First-principles data

## α-quartz SiO2 in P3221, interstitial O, net spin 0 μB at charge 0 and 1 μB at charge -1
DD-r2SCAN results
remark: a lower electronic state was found; one vibration describes it poorly; from an extrapolated curve; such values missed their lab check
Huang Rhys factor (charge -1, from the geometry of charge 0): 120

## surface step CHOH(ads) → CH(ads) + OH(ads) on CsCl-structured RuSi(110) with mixed Ru/Si termination
harmonic transition-state theory on optB88-vdW//rev-vdW-DF2 results
remark: the same calculation in rev-vdW-DF2 missed its lab check on barriers
log10 of the forward rate constant in s⁻¹ (200 °C): 5.3
log10 of the forward rate constant in s⁻¹ (300 °C): 6.5
log10 of the forward rate constant in s⁻¹ (400 °C): 7.4
log10 of the backward rate constant in s⁻¹ (300 °C, per site at unit coverages): 0.1

## unpassivated, adsorbate-free Si(001) surface, 2×1, reaction Al (second layer) + Si (top layer) → Al (top layer) + Si (second layer) (direct exchange between the top two layers; the two bonded atoms swap places directly, with no adatom or vacancy to help), 2.36 nm² cell
RPBE//r2SCAN+rVV10 results
remark: not checked against measurements
activation barrier: 1.24 eV
reverse barrier (from an intermediate): 1.61 eV

## SiO2 on relaxed Si0.5Ge0.5(001), Ge atom (bonded to 2 Si at 2.40 Å and 2 Ge at 2.44 to 2.45 Å; 8.9 Å into the Si0.5Ge0.5 from the interface) in a stack
r2SCAN ΔSCF on HSE06 geometries results
remark: atoms' shifts narrowly missed their lab check; one small model of the interface; the alloy is an ordered stand-in
core-level Ge 2p binding-energy shift (relative to the mean line inside the Si0.5Ge0.5): 0.00 eV

## amorphous Si$_2$N$_2$O slab bearing NH$_2$ (1.7 nm⁻²), OH (3.4 nm⁻²) and NH (3.4 nm⁻²), GeH4 adsorbed, 1.18 nm² cell, gas at 10 Pa
transition-state theory on r2SCAN+rVV10 results
remark: not checked against measurements; one patch of a glass that a learned potential made; the slab has a lower form
log10 of the equilibrium fractional coverage by the intact molecule, ignoring reactions (250 °C): -8.1

## orthorhombic NiSi in Pnma, diffusion of the $\mathrm{Nb_{Ni}}$-$\mathrm{V_{Ni}}$ complex, path: the lowest for long-range travel along one line
RPBE results
remark: a rival form or path lies close; not checked against measurements
lowest principal value of the saddle's elastic dipole less the ground state's orientation average (positive if it expands the crystal): -4.1 eV
middle principal value of the saddle's elastic dipole less the ground state's orientation average (positive if it expands the crystal): -0.8 eV
highest principal value of the saddle's elastic dipole less the ground state's orientation average (positive if it expands the crystal): 15.4 eV

## clean (110) surface of tungsten, reaction C5H14NSi* + NH3 → SiMe3(NMe2) + NH2* at a full inhibitor layer of (dimethylamino)trimethylsilane (bound by SiMe3(NMe2) → SiC5H14N* + ½ H2; 2.0 per nm²), 1.48 nm² cell
r2SCAN+rVV10 results
zero-point correction to the transition-state energy (relative to the separated reactants): -0.02 eV

## wurtzite AlN doped with 33.3% In on the cation sites, (0001) film at -2% biaxial strain, one quasi-random Al32In16N48 cell
r2SCAN+rVV10 results
remark: this method missed its lab check
optical permittivity perpendicular to c: 4.94
optical permittivity along c: 5.24

## 4H-SiC, Cu atom occupying a Si lattice site, on the hexagonal site of Si, net spin 3 μB at charge 0 and 2 μB at charge -1
HSE06 hybrid DFT results
remark: from an extrapolated curve; such barriers missed their lab check, and real ones can be far lower
classical capture barrier from the configuration-coordinate curves (electron capture at charge 0): 2.26 eV

## *CH$_3$C(CH)CH$_2$ + *O → *CH$_3$C(CH)CH + *OH on Mo(321)
RPBE//rev-vdW-DF2 results
remark: not checked against measurements
reaction energy (each species adsorbed separately): 0.08 eV

## neutral Te atom interacting with a neutral Au atom in vacuum, lowest electronic state found, relative to the separate atoms
scalar-relativistic LDA results
remark: not checked against measurements
interaction energy (0.4 Å apart): 8778.6 eV
interaction energy (0.45 Å apart): 6126.0 eV
interaction energy (0.5 Å apart): 4429.3 eV
interaction energy (0.6 Å apart): 2480.4 eV
interaction energy (0.7 Å apart): 1432.3 eV
interaction energy (0.8 Å apart): 853.5 eV

## the gas-phase dissociative electron attachment e⁻ + InF3(py) → InF2(py)⁻ (as loosely held pieces) + F, py: pyridine
PBE0-D3(BJ)//ωB97X-D3(BJ) results
remark: not checked against measurements
thermochemical threshold energy at 0 K: 2.19 eV

## Ru(10$\bar{1}$1) with adsorbed CH$_2$CHCHCH$_2$O
optB88-vdW//rev-vdW-DF2 results
remark: the same calculation in rev-vdW-DF2 missed its lab check
formation energy (against CH4(g), H2O(g) and H2(g)): 2.19 eV

## amorphous Al$_2$O$_3$ film surface with an areal OH density of 7.2/nm², reaction AlMe3 → AlMe2* + Me* (AlMe3 = trimethylaluminium) at a full inhibitor layer of aniline (bound by aniline + OH* → C6H6N* + H2O; 4.5 per nm²), less one molecule per cell,, 1.11 nm² cell, gas at 10 Pa
transition-state theory on HSE06-D3(BJ)//r2SCAN+rVV10 results
remark: not checked against measurements; one patch of a glass that a learned potential made; the product can fall back, so it assumes a further step that takes 1 s; the slab has a lower form; with estimated vibrations
log10 of the net rate per site in s⁻¹, ignoring competing reactions (150 °C): -1.9
log10 of the net rate per site in s⁻¹, ignoring competing reactions (250 °C): -4.5
log10 of the net rate per site in s⁻¹, ignoring competing reactions (350 °C): -6.3

## elementary step CHCC* → CH* + C2* on θ-CuAl$_2$(001) with Al termination
optB88-vdW//rev-vdW-DF2 results
remark: not checked against measurements; the surface itself rearranges
reaction energy (each species adsorbed separately): -0.11 eV

## 3-atom Au nucleus on a Pt(111) substrate, lowest form found, unreacted with the surface
DFT (PBEsol) results
remark: the same calculation in r2SCAN+rVV10 missed its lab check
binding energy per atom against isolated adatoms (positive if bound): 0.20 eV
energy to detach one atom as an isolated adatom: 0.38 eV
energy per atom relative to the bulk metal: 0.31 eV
binding energy per atom against free atoms (positive if bound): 3.42 eV

## single Mo atom on unsupported graphene with one V_C point defect, where it lands, in a periodic sheet of 71 atoms
r2SCAN+rVV10 results
work function (on the atom's side): 3.61 eV

## Ir(111) with one fcc-bound O atom per four top-layer Ir atoms (2×2 periodicity), Cl atom (bonded to Zr; one of 2 alike) of intact adsorbed ZrCl4, coverage 0.98 per nm²
PBEsol ΔSCF on r2SCAN+rVV10 geometries results
remark: not checked against measurements
core-level Cl 2p3/2 binding-energy shift (relative to Cl bonded to Zr in gaseous ZrCl4, after adding the adsorbate-free surface's work function): -2.34 eV

## self-trapped hole center in the peroxide configuration (q = +2) in a low-density (5.24 g/cm³) a-InGaZnO$_4$ model, charge +2, as a peroxide ion, with O bonded to In at 2.30 Å, In at 2.59 Å, In at 2.64 Å, and O bonded to Zn at 2.03 Å, Ga at 2.19 Å, In at 2.29 Å
r2SCAN meta-GGA results
remark: a learned potential made the glass; the holes would rather be in the valence band
O-O bond length: 1.505 Å
highest harmonic wavenumber of the defect's atoms, with the host held: 806 cm-1
mean Bader charge of that O: -0.73 e

## diffusion of the Si self-interstitial along the (131) twin boundary in C54 TiSi2, with a the shortest axis and c the longest
DFT (PBEsol) results
remark: not checked against measurements
segregation energy from the same defect in bulk TiSi2 (negative if bound): -0.25 eV

## Si(100) 2×1 with both atoms of every dimer bearing one Cl, etch step (*Ge)SiCl3 + *Ge-Cl → *Ge-*Ge + SiCl4(g) (SiCl4 leaving, with a neighbour's Cl; once the site has reacted with 2 Cl2; Ge in place of three of the site's Si neighbours), 1.18 nm² cell
HSE06-D3(BJ)//r2SCAN+rVV10 with a ωB97M-V cluster correction results
remark: r2SCAN+rVV10 missed its lab check on desorption; includes the strain of a crowded layer; other bonds change too
reaction energy (to the separated products): -0.66 eV

## Al2O3 on In-terminated InAs(001), model's 3 O atoms bonded to one Al and one In in the amorphous Al2O3 in a stack
PBEsol on HSE06 geometries results
remark: atoms' shifts narrowly missed their lab check; one small model of the interface
mean initial-state O 1s binding-energy shift (relative to the mean line inside the amorphous Al2O3): -0.85 eV
lowest initial-state O 1s binding-energy shift (relative to the mean line inside the amorphous Al2O3): -0.94 eV
highest initial-state O 1s binding-energy shift (relative to the mean line inside the amorphous Al2O3): -0.79 eV

## surface-hydroxylated m-HfO$_2$($\bar{1}$11), θ(terminal OH) = 2.3 nm⁻², θ(bridging OH) = 2.3 nm⁻², etch step *Hf + *OH + HI(g) → *Hf-I + H2O(g) (HI turning OH into H2O), 1.31 nm² cell
ωB97M-V//r2SCAN+rVV10 results
remark: not checked against measurements; no saddle was found; the barrier from the intact adsorbed state is unknown
overall barrier (largest rise from any state to a later one, desorption included): 1.20 eV

## short-circuited Pt(111)/wurtzite Al$_{0.67}$Sc$_{0.33}$N(0001)/Pt(111) capacitor, 8 cation planes thick, ordered alloy with zigzag chains of the rarer cation, fcc Pt strained to fit the film, abrupt single-domain model, with Al in place of all the outermost cations at its top interface, polarized away from the top interface
PBEsol on r2SCAN+rVV10 geometries results
remark: not checked against measurements
out-of-plane electric field in the film (negative if it opposes the polarization): 1.2 MV/cm